Computed values

adsorbed Al(CH3)3Br on Al-terminated Al3Ta(110) carrying 8.6 pre-adsorbed C per nm² (A = 1.4 nm²) was studied in r²SCAN+rVV10//rev-vdW-DF2 (remark: the same calculation in rev-vdW-DF2 missed its lab check on clean surfaces; the surface itself rearranges; the layer rearranges into a lower form than its reference; may include a further rebuilding of the surface), where its formation energy (against Al(s), HBr(g), CH4(g) and H2(g)) equals -1.50 eV and its change in adsorption energy from the clean surface (positive if weaker) equals -1.13 eV. Within RPBE//rev-vdW-DF2, H adatom on the Al-terminated (100) surface of NiAl (remark: the same calculation in rev-vdW-DF2 missed its lab check) is found to have a formation energy (against H2(g)) of -0.42 eV. interstitial H near the interface of HfO2/SiO2 on Si(001) (0.5 Å into the amorphous SiO2 from interface 4, the lower (001) face of Si against SiO2, bonded to 1 O at charge +1, bonded to 1 Si at charge -1, Fermi level at the VBM of Si, against H2 molecules) was studied in HISS (remark: one site in one model; its depth differs with its charge; not checked against measurements), where its formation energy (charge +1) equals 0.17 eV and its formation energy (charge -1) equals 1.54 eV. interstitial H near the interface of pseudomorphic In0.5Ga0.5As on InP(001) (1.1 Å into the InP from interface 1, bonded to 1 P at charge +1, bonded to 2 In at charge -1, Fermi level at the VBM of In0.5Ga0.5As, against H2 molecules) was studied in HISS (remark: one site in one model; its depth differs with its charge; not checked against measurements), where its formation energy (charge +1) equals 0.39 eV. Within HSE06 hybrid DFT, interstitial H near the interface of Al2O3 on 4H-SiC(0001) (4.6 Å into the amorphous Al2O3 from interface 2, the C face, (000-1), of 4H-SiC against Al2O3, bonded to 1 O at charge +1, bonded to 1 O at charge -1, Fermi level at the VBM of 4H-SiC, against H2 molecules) (remark: one site in one model; includes a wider rearrangement of the stack; involves a charge that breaks a bond of the interface's own; the H stays a proton, with its electrons on the stack's own atoms; its depth differs with its charge; not checked against measurements) is found to have a formation energy (charge -1) of 0.74 eV. a Ga vacancy near the interface of Al2O3 on Ga-terminated GaAs(001) (3.2 Å into the GaAs from interface 1, the upper cation-terminated (001) face of GaAs against Al2O3, at a site bonded to 4 As, Fermi level at the VBM of GaAs, against α-Ga) was studied in HISS (remark: one site in one model; not converged with the cell's size; a hybrid's energy for a metal is a doubtful reference; not checked against measurements), where its formation energy (charge -2) equals 5.29 eV and its formation energy (charge -3) equals 6.25 eV. BCl adsorbed on the Rh(100) surface was studied in RPBE//rev-vdW-DF2 (remark: the same calculation in rev-vdW-DF2 missed its lab check), where its formation energy (against BH3(g), HCl(g) and H2(g)) equals -2.60 eV. atomic C adsorbed on Al/Cu-terminated θ-CuAl2(101) was studied in rev-vdW-DF2 (remark: this method missed its lab check; the surface itself rearranges), where its formation energy (against CH4(g) and H2(g)) equals 2.19 eV. interstitial H near the HfO2/GaN(0001) interface (1.3 Å deep in amorphous HfO2, from the Ga-face GaN(0001) interface (no. 1), bonded to 1 O (charge +1) or 2 Hf (charge -1), E_F at the GaN valence-band edge, referred to H2 molecules) was studied in r2SCAN meta-GGA (remark: one site in one model; not checked against measurements), where its formation energy (charge +1) equals -2.26 eV. Within RPBE//rev-vdW-DF2, SiHCl2 on Si-terminated tetragonal MoSi2(112) with 1.8 C6H6 nm⁻² preadsorbed (A = 1.65 nm²) (remark: the same calculation in rev-vdW-DF2 missed its lab check on clean surfaces) is found to have a formation energy (against HCl(g), SiH4(g) and H2(g)) of -1.60 eV. Within r2SCAN meta-GGA, H_i at the SiO2/GaN interface for both polarities of GaN (1.2 Å into the GaN from interface 1, the Ga face, (0001), of GaN against SiO2, bonded to 1 N at charge +1, bonded to 1 Ga at charge -1, Fermi level at the VBM of GaN, against H2 molecules) (remark: one site in one model; not checked against measurements) is found to have a formation energy (charge +1) of -0.59 eV. S_O near the a-HfO2/monolayer MoS2 interface (1.2 Å into the amorphous HfO2 from interface 1, at a site bonded to 3 Hf, Fermi level at the VBM of monolayer MoS2, against orthorhombic S8 and O2 molecules) was studied in HSE06+D3(BJ) (remark: one site in one model; not checked against measurements), where its formation energy (charge 0) equals 2.42 eV. SiH adsorbed on Si-terminated Mo3Si(110) precovered with 4.4 Cl per nm² (1.35 nm² cell) was studied in r²SCAN+rVV10//rev-vdW-DF2 (remark: the same calculation in rev-vdW-DF2 missed its lab check on clean surfaces), where its formation energy (against SiH4(g) and H2(g)) equals -0.92 eV. Within optB88-vdW//rev-vdW-DF2, NiN adsorbate on Ni2Al3(10-11), Al-terminated (remark: the same calculation in rev-vdW-DF2 missed its lab check) is found to have a formation energy (against Ni(s), NH3(g) and H2(g)) of 0.17 eV. Within RPBE on r²SCAN geometries, a neutral Zr vacancy in ZrC (Fm-3m) (rich limits set by the pure elements or spontaneous vacancies, ignoring other compounds) (remark: not checked against measurements; a lower resting form isn't counted; the vacancy reconstructs) is found to have a formation energy (Zr-rich) of 6.53 eV and a formation energy (C-rich) of 5.66 eV. Within HISS, substitutional Cl at the O site in a-InGaZnO with In:Ga:Zn = 3:1:1 (on a threefold O site with In neighbors at 2.06, 2.06 and 2.17 Å in the pristine host, Fermi energy at the conduction band edge, with respect to ½Cl2 and ½O2) (remark: a learned potential made the glass; not checked against measurements; one site in one model) is found to have a formation energy (charge +1) of 0.84 eV. a Si vacancy near the interface of nitrided SiO2 on the polar faces of 4H-SiC (5.8 Å into the 4H-SiC from interface 1, the Si face, (0001), of 4H-SiC against nitrided SiO2, at a site bonded to 4 C, Fermi level at the VBM of 4H-SiC, against Si) was studied in r2SCAN meta-GGA (remark: one site in one model; the defect moves or rebonds away from this site; not checked against measurements), where its formation energy (charge +2) equals 4.15 eV and its formation energy (charge 0) equals 6.69 eV. Within HISS, N on O's site near the interface of Al2O3 on Al0.25Ga0.75N(0001) (4.5 Å into the amorphous Al2O3 from interface 2, the N face, (000-1), of Al0.25Ga0.75N against Al2O3, at a site bonded to 3 Al, Fermi level at the VBM of Al0.25Ga0.75N, against N2 molecules and O2 molecules) (remark: one site in one model; not checked against measurements) is found to have a formation energy (charge +1) of 3.45 eV, a formation energy (charge 0) of 5.21 eV and a formation energy (charge -1) of 7.62 eV. Within r2SCAN meta-GGA, Ga on Si's site near the interface of amorphous SiO2 on amorphous InGaZnO4 (1.8 Å into the amorphous SiO2 from interface 2, at a site bonded to 4 O, Fermi level at the VBM of amorphous InGaZnO4, against α-Ga and Si) (remark: one site in one model; not converged with the cell's size; not checked against measurements) is found to have a formation energy (charge -1) of 5.13 eV. Within rev-vdW-DF2, cyclo[CCH2CH2CHCHCH2CH2CH] adsorbed on Ir(111) precovered with 3.7 N per nm² (1.61 nm² cell) (remark: this method missed its lab check on clean surfaces) is found to have a formation energy (against CH4(g) and H2(g)) of 6.47 eV. Within HISS, an O vacancy near the interface of amorphous HfO2 on monolayer WS2 (depth 3.0 Å in a-HfO2 from interface 2, 4-fold Hf-coordinated site, E_F = E_V(1L-WS2), O2 molecule as reference) (remark: one site in one model; not checked against measurements) is found to have a formation energy (charge +1) of 4.15 eV and a formation energy (charge 0) of 6.71 eV. Within r2SCAN meta-GGA, N_O defect near the interface between amorphous HfO2 and the amorphous InGaZn4O7 beneath it (0.7 Å into the amorphous HfO2 from interface 2, at a site bonded to 3 Hf, Fermi level at the VBM of amorphous InGaZn4O7, against N2 molecules and O2 molecules) (remark: one site in one model; not checked against measurements) is found to have a formation energy (charge 0) of 5.24 eV and a formation energy (charge -1) of 6.50 eV. CH2C(C)NCCHN adsorbed on Co/Si-terminated CoSi2(110) was studied in optB88-vdW//rev-vdW-DF2 (remark: the same calculation in rev-vdW-DF2 missed its lab check), where its formation energy (against CH4(g), NH3(g) and H2(g)) equals 7.51 eV. Within RPBE//rev-vdW-DF2, SiHI2 adsorbed on CsCl-type RuSi(110), Ru/Si termination, Si precoverage 10.3 nm⁻² (A = 0.97 nm²) (remark: the same calculation in rev-vdW-DF2 missed its lab check on clean surfaces) is found to have a formation energy (against HI(g), SiH4(g) and H2(g)) of -1.46 eV and a change in adsorption energy from the clean surface (positive if weaker) of 0.70 eV. CH2CH2OH* on Ru(0001) bearing 3.1 pre-adsorbed N,N′-dimethylacetamidinate (Me-amd) ligands per nm² (1.59 nm² cell, Me-amd: N,N'-dimethylacetamidinate) was studied in rev-vdW-DF2 (remark: this method missed its lab check on clean surfaces), where its formation energy (against CH4(g), H2O(g) and H2(g)) equals 2.29 eV. Within DD-PBE0, O_i in a-In-Ga-Zn-O (In:Ga:Zn = 3:1:2) (site hosting a peroxo group at defect charge 0, one O neighboring Zn at 1.93 Å and In at 2.44 Å, its partner three In at 2.27, 2.31 and 2.32 Å, Fermi level at the bottom of the conduction band, with respect to 1/2 O2) (remark: a learned potential made the glass; not checked against measurements, and a related check on crystals missed; one site in one model; includes a lasting rearrangement of the glass) is found to have a formation energy (charge -2) of -1.68 eV. Within HISS, interstitial H in the near-interface region of the HfO2/In-terminated InAs(001) system (1.3 Å into the InAs from interface 1, the upper cation-terminated (001) face of InAs against HfO2, bonded to 1 O at charge +1, bonded to 1 O at charge -1, Fermi level at the VBM of InAs, against H2 molecules) (remark: one site in one model; the H stays a proton, with its electrons on the stack's own atoms; its depth differs with its charge; not checked against measurements) is found to have a formation energy (charge -1) of 0.92 eV. Within r²SCAN+rVV10//rev-vdW-DF2, COOH on Si/Ti-terminated Ti5Si3(0001) (remark: the same calculation in rev-vdW-DF2 missed its lab check; run without spin, with rev-vdW-DF2's change with spin added; the program warned about an electronic state) is found to have a formation energy (against H2O(g), CH4(g) and H2(g)) of 0.18 eV. Within r2SCAN meta-GGA, H_i near the SiO2/Si(001) interface in model 3 (1.3 Å into amorphous SiO2 from interface 1, bonded to 1 Si at charge +1 and to 1 Si at charge -1, E_F at the Si VBM, H2 molecule reference) (remark: one site in one model; its rebonding leaves an atom further out short of a bond; the H stays a proton, with its electrons on the stack's own atoms; not checked against measurements) is found to have a formation energy (charge 0) of 1.00 eV. AlCl3F on Al/Ru-terminated RuAl(110) was studied in r²SCAN+rVV10//rev-vdW-DF2 (remark: the same calculation in rev-vdW-DF2 missed its lab check; the slab's lower magnetic state isn't used), where its formation energy (against Al(s), HCl(g), HF(g) and H2(g)) equals -6.88 eV. SiF2CH3 adsorbed on Si-terminated ZrSi2(021) (axes c < a < b) was studied in rev-vdW-DF2 (remark: this method missed its lab check), where its formation energy (against CH4(g), SiH4(g), HF(g) and H2(g)) equals -3.35 eV. near-interface Hf_Si in the HfO2/Si(001) system (8.1 Å into the Si from interface 2, the lower (001) face of Si against HfO2, at a site bonded to 4 Si, Fermi level at the VBM of Si, against hcp Hf and Si) was studied in HSE06 hybrid DFT (remark: one site in one model; includes a wider rearrangement of the stack; its depth differs with its charge; a hybrid's energy for a metal is a doubtful reference; not checked against measurements), where its formation energy (charge +2) equals 2.71 eV and its formation energy (charge +1) equals 2.86 eV.